DFT results

Calculations on gaseous GeH2(GeH3)⁺ (singlet, cation of: (germyl)dihydridogermanium) with ωB97X-D3(BJ) yield a Hirshfeld charge on the central germanium of 0.63 e, a partial charge (Hirshfeld) per terminal H on the central Ge of 0.01 e and a Hirshfeld charge on the germyl ligand of 0.34 e.

Calculations on gaseous Ge2H6 (name: digermane) with ωB97X-D3(BJ) yield a Hirshfeld charge on the central germanium of 0.17 e, a partial charge (Hirshfeld) per terminal H on the central Ge of -0.06 e and a Hirshfeld charge on the germyl ligand of 0.00 e.